Calculated properties

Crystal, Symmetry, Method, High-frequency dielectric constant, Frequency of the lowest Γ-point optical mode [cm-1], Frequency of the highest optical mode at the Γ point (LO–TO splitting included) [cm-1], Average polar-mode frequency ⟨ω⟩ [cm-1]
rhombohedral NdBa2SbO6, R-3, r2SCAN meta-GGA, 4.02, 31, 741, 131